First-principles data

| Crystal | Symmetry | Functional | Directionally averaged Drude plasma energy [eV] |
|---|---|---|---|
| AlB2-type TiB2 | P6/mmm, No. 191 | r2SCAN, from the Fermi surface | 3.69 |
| KPdH2 | Cmcm, No. 63 | r2SCAN+rVV10, from the Fermi surface | 2.94 |
| CsAu2Zn2 | I4/mmm, No. 139 | r2SCAN+rVV10, from the Fermi surface | 4.82 |
| Ta2Ni3Pt3 | P21/m, No. 11 | r2SCAN, from the Fermi surface | 2.55 |
| K4Au7Ge2 | R-3m, No. 166 | r2SCAN, from the Fermi surface | 2.58 |
| ThIn | Pbcm, No. 57 | r2SCAN, from the Fermi surface | 2.48 |
| CaIn5N2 | R-3m, No. 166 | r2SCAN+rVV10, from the Fermi surface | 4.36 |
| NbNi4 | I4/m | PBE, from the Fermi surface | 2.82 |
| La2ZnSb4 | P-4m2, No. 115 | r2SCAN+rVV10, from the Fermi surface | 4.43 |
| CuW3O9 | P4/mmm, No. 123 | r2SCAN, from the Fermi surface | 3.97 |
| Nb2Se | P4/nmm, No. 129 | r2SCAN, from the Fermi surface | 2.85 |
| ThPaW2B4 | Pmn21, No. 31 | r2SCAN, from the Fermi surface | 2.38 |
| Li5Pd2 | P4/mbm, No. 127 | r2SCAN+rVV10, from the Fermi surface | 5.38 |
| ThCoAl | C2/m, No. 12 | PBEsol, from the Fermi surface | 3.00 |
| NbPd2 | Immm | r2SCAN+rVV10, from the Fermi surface | 6.08 |
| WReTe2 | Cm | r2SCAN+rVV10, from the Fermi surface | 1.74 |
| ScPtAl | Pnma, No. 62 | r2SCAN, from the Fermi surface | 3.73 |
| CsMo4S8 | P-1, No. 2 | r2SCAN+rVV10, from the Fermi surface | 1.40 |
| Zr2SnB2 | P-6m2, No. 187 | r2SCAN, from the Fermi surface | 4.78 |
| LiCoAs | P4/nmm, No. 129 | r2SCAN, from the Fermi surface | 3.15 |
| ReCuAl | P4/nmm | r2SCAN+rVV10, from the Fermi surface | 4.26 |
| Ba4CdGe6 | P-6m2, No. 187 | PBE, from the Fermi surface | 1.87 |
| LuOsB2 | Pnma, No. 62 | r2SCAN, from the Fermi surface | 1.91 |
| MgRuB2 | Pnma | r2SCAN, from the Fermi surface | 2.37 |